First-principles data

## α-cristobalite SiO2(101) with 4.9 F per nm², Al atom (bonded to O and 2 C, and to O of the surface) of intact adsorbed AlMe2(OiPr), coverage 0.61 per nm²
r2SCAN on r2SCAN+rVV10 geometries results
ground-state Bader charge of Al: 2.34 e
Bader charge on core-ionised Al, counting the hole's positive charge: 2.53 e
increase in the adsorbate's Bader electron population with the core hole (an overestimate of the charge transfer): 0.15